Simulation summary

When Se_O (5-fold site) in Mg6O8Zr (space group Fm-3m, #225) (1/32 substitution) is calculated with rMS-RPBEl (remark: doubtful: it includes the strain energy of another functional's geometry), the ΔE_sub is 4.5 eV.

We ran r2SCAN+D3(BJ) on Rb_Cs in Br2Cl4Cs2V (space group I4/mmm, #139) (1/8 substitution) (remark: doubtful: the reference from which the result counts may be unsound) and found that its ΔE_sub is -0.4 eV.

We ran vdW-DF on Bi_Te in MgTe (space group R-3m, #166) (1/14 substitution) (remark: doubtful: it includes the strain energy of another functional's geometry) and found that its ΔE_sub is 2.5 eV.

When Ga_B in CrB-type BW (1/14 substitution) is calculated with DFT (PBEsol), the ΔE_sub is 3.2 eV.

When Zr substituting for W in HfNb3WC5 (space group R3m) (1 in 4) is calculated with PET-OMAD-S (machine-learned potential), the ΔE_sub is -2.6 eV.

When I_S (site 1 of 2) in OP3S4Sc8 (space group R-3m, #166) (1/8 substitution) is calculated with HSE06 hybrid DFT, the ΔE_sub is 2.4 eV.

We ran vdW-DF-cx on F_C (next to 3 Hf and 3 Zr) in C2Hf2N3Zr3 (space group R3m, #160) (1/8 substitution) (remark: doubtful: it includes the strain energy of another functional's geometry) and found that its ΔE_sub is -1.8 eV.

When In_Cd (site 2 of 4) in Cd4MgS2Se3 (space group Cm, #8) (1/12 substitution) is calculated with r2SCAN meta-GGA (remark: doubtful), the ΔE_sub is 0.9 eV.

When Al_Cd in CdCr2S4 (space group I41/amd, #141) (1/4 substitution) is calculated with r2SCAN meta-GGA, the ΔE_sub is -0.5 eV.

We ran HSE06 hybrid DFT on Ga_Cd (site 2 of 5) in ordered Cd0.875Zn0.125S (space group Amm2, #38) (1/14 substitution) (remark: doubtful: it includes the strain energy of another functional's geometry) and found that its ΔE_sub is 1.1 eV.

We ran OFR2 on Au_Pt in BaPt2Zn4 (space group P42/mnm, #136) (1/8 substitution) (remark: doubtful: it includes the strain energy of another functional's geometry) and found that its ΔE_sub is 0.6 eV.

When Cu_Ti (15-fold site) in Si3Ti5 (space group P63/mcm, #193) (1/20 substitution) is calculated with DFT (PBEsol), the ΔE_sub is 1.9 eV.

When Cd_Si in FeSi-type RuSi (space group P213, #198) (1/16 substitution) is calculated with LAK (remark: doubtful: it includes the strain energy of another functional's geometry), the ΔE_sub is 3.2 eV.

When Cu substituting for Li (site 1 of 3) in Li7TaO6 (space group R3) (1 in 28) is calculated with HSE06 hybrid DFT (remark: doubtful: it includes the strain energy of another functional's geometry), the ΔE_sub is 3.4 eV.

When Hf_Sc in Ga5RuSc (space group P4/mmm, #123) (1/4 substitution) is calculated with DFT (PBEsol), the ΔE_sub is 0.5 eV.

When Zn_Ni (site 1 of 4) in Mn3Ni8Sc (space group P3m1, #156) (1/24 substitution) is calculated with MACE-MPA-0 (machine-learned potential), the ΔE_sub is -0.1 eV.

When Hg_Mg in CdMgSe4Zn2 (space group Pmm2, #25) (1/4 substitution) is calculated with r2SCAN+SOC (remark: doubtful: it includes the strain energy of another functional's geometry), the ΔE_sub is 2.4 eV.

When Mn substituting for Si in Ta2Si (space group I4/mcm) (1 in 8) is calculated with HSE06 hybrid DFT (remark: doubtful: it includes the strain energy of another functional's geometry), the ΔE_sub is 2.9 eV.

We ran HSE06 hybrid DFT on F_N (next to 4 Hf and 2 Zr) in HfN5TiZr3 (space group I4mm, #107) (1/25 substitution) and found that its ΔE_sub is 1.0 eV.

When Ni_Fe in Al2Fe3Ge (space group P63/mmc, #194) (1/18 substitution) is calculated with r2SCAN meta-GGA, the ΔE_sub is -0.3 eV.

We ran PET-OMat-S (machine-learned potential) on Ir substituting for Pt (site 4 of 4) in Fe3Pt5 (space group P2/m) (1 in 20) and found that its ΔE_sub is 0.5 eV.

We ran PET-OMat-S (machine-learned potential) on W substituting for Ir in NbIr (space group P4/mmm) (1 in 16) and found that its ΔE_sub is 2.1 eV.

We ran r2SCAN meta-GGA on Sc_La in Al2BaLaO6 (space group Fm-3m, #225) (1/4 substitution) and found that its ΔE_sub is 2.1 eV.

When Au_Mg in CuMgZr4 (space group P4/mmm, #123) (1/4 substitution) is calculated with r2SCAN+SOC, the ΔE_sub is -1.2 eV.

We ran r2SCAN meta-GGA on Ca_Ba in BaSi2 (space group P4332, #212) (1/16 substitution) and found that its ΔE_sub is 0.3 eV.

When Ir_Al in D03 AlCu3 (1/8 substitution) is calculated with r2SCAN+rVV10, the ΔE_sub is 1.3 eV.

We ran HSE06 hybrid DFT on Ge_Fe in Cs4Fe2O5 (space group C2/c, #15) (1/8 substitution) (remark: not the ground state; doubtful: it includes the strain energy of another functional's geometry) and found that its ΔE_sub is -0.2 eV.

When W_Ta in Co3CuNbTa (space group R3m, #160) (1/4 substitution) is calculated with PET-OMat-S (machine-learned potential), the ΔE_sub is 0.7 eV.

When Co_Pt (4-fold site) in Ca2Pt3Si4Ti (space group C222, #21) (1/9 substitution) is calculated with HSE06 hybrid DFT, the ΔE_sub is 2.8 eV.

We ran DFT (PBEsol) on S_O (4-fold site) in Ba2CuO6U (space group I4/m, #87) (1/18 substitution) and found that its ΔE_sub is 2.7 eV.

When Mg_Zn (site 1 of 3) in ordered Cd0.25Zn0.75Se (space group Cm, #8) (1/12 substitution) is calculated with r2SCAN meta-GGA, the ΔE_sub is -1.2 eV.

When Mo_Sc (next to 5 As and 1 Te) in As3Sc4Te (space group Cmmm, #65) (1/16 substitution) is calculated with HSE06 hybrid DFT (remark: doubtful: it includes the strain energy of another functional's geometry), the ΔE_sub is 4.2 eV.